First-principles data

formula; space group; system; theory; remark; result
gas-phase formation of Pt(SiH₃)(CH₃)(CO)₂ and SiH₃CH₃ from Pt(CH₃)₂(CO)₂ and Si₂H₆ by silylation; -; -; ωB97X-D3(BJ); -; "TS entropy at 298 K and 1 bar relative to separated reactants (singlet pathway, step 2 of 2) -183.0 J/(mol K); vibrational zero-point term in H(TS) − H(separated reactants) for elementary step 2 of 2 along the singlet route 9.1 kJ/mol"
gaseous Ru(EtCp)(CO); -; name: carbonyl(ethylcyclopentadienyl)ruthenium; binary-encounter-Bethe (BEB) theory on G0W0 levels//ωB97X-D3(BJ); not checked against measurements; "total electron-impact ionization cross section Q_ion(50 eV) 27.2 Å²; total electron-impact ionization cross section Q_ion(70 eV) 28.6 Å²; total electron-impact ionization cross section Q_ion(100 eV) 27.8 Å²; total electron-impact ionization cross section Q_ion(200 eV) 22.1 Å²; total electron-impact ionization cross section Q_ion(500 eV) 13.1 Å²; total electron-impact ionization cross section Q_ion(1000 eV) 7.93 Å²"
P_In defect close to the pseudomorphic In₀.₅Ga₀.₅As-on-InP(001) interface; -; 6.8 Å into the InP from interface 1, at a site bonded to 4 P, Fermi level at the VBM of In0.5Ga0.5As, against black P and tetragonal In; r2SCAN meta-GGA; "one site in one model; not checked against measurements"; "ΔHf (q = +2) 2.17 eV; ΔHf (q = +1) 2.40 eV; ΔHf (q = 0) 2.80 eV; ΔHf (q = -1) 3.77 eV"
alpha-aluminum(III) oxide; R3̄c; aluminum-site calcium adjacent to oxygen-site fluorine, charge -1, spin 1/2, about C1 symmetry, nucleus: F with 1 Al at 1.72 Å and 1 Ca at 2.09 Å, part of the defect, 2.66 Å from the atom with the most spin; HSE06 hybrid DFT; "this charge is never the stable one; in a test radical the isotropic part was over 25% off the all-electron value"; "a_iso(¹⁹F) 963 MHz; ¹⁹F dipolar hyperfine coupling T (A∥ = A_iso + 2T) 122 MHz"
amorphous InGaZnO₄ surface with 6.9 OH groups per nm²; -; "band of the bend of CH bonded to two C and O (mixed with the umbrella of CH3 bonded to C; 2 modes per cell) at the reacting site after the step O-AlMe(OiPr)* + H2O → O-Al(OH)(OiPr)* + CH4 (earlier: AlMe2(OiPr) monomer binds at O-H and loses Me as CH4), 1.2 nm² surface cell"; r2SCAN+rVV10; "such values missed their lab check in r2SCAN+rVV10; one small patch, and a learned potential made the glass; the product may have lower forms"; "lowest harmonic normal-mode frequency within the band 1359 cm^-1; ω_harm (highest mode of the band) 1378 cm^-1"
α-cristobalite SiO₂ (101) slab, NH₂ coverage 4.9 nm⁻²; -; "etch step (*O)2SiF2 + HF(g) → (*O)SiF3 + *OH (HF breaking the Si-O back bond; once the site has reacted with 1 HF), cell area 1.63 nm²"; HSE06-D3(BJ)//r2SCAN+rVV10; "not checked against measurements; the surface is metastable, as it has a lower form"; "E_ads of the reactant (negative if bound) -0.57 eV; ΔE (separated reactants → product) -0.08 eV; net energy change from non-interacting reactants to product at the preferred site among those tested -0.40 eV"
zircon-type hafnium(IV) silicate; -; silicon-site boron adjacent to an oxygen vacancy defect, Q = 0, S = 1/2, point group ~Cs; r2SCAN on HSE06 geometries; -; "net spin magnetization summed over all B sites 0.07 electrons; net spin magnetization summed over all Hf sites 0.61 electrons; net spin magnetization summed over all O sites 0.31 electrons; net spin magnetization summed over all Si sites 0.01 electrons"
reactant complex of the gas-phase ligand exchange Cu(acac)2 + SiH2I2 → Cu(acac)I + SiH2IOC(CH3)(CHC(CH3)(O)); -; "doublet; acac: acetylacetonate"; ωB97X-D3(BJ); -; "length of the Cu–O bond that is cleaved in the reaction 1.93 Å; Mayer bond order (MBO) of the Cu–O bond cleaved during the reaction 1.11; length of the Si–I bond that is cleaved in the reaction 2.42 Å; Mayer bond order (MBO) of the Si–I bond cleaved during the reaction 1.12; r_Cu–I (bond formed during the reaction) 3.07 Å; copper-iodine bond order from Mayer analysis for the bond that the reaction forms 0.13"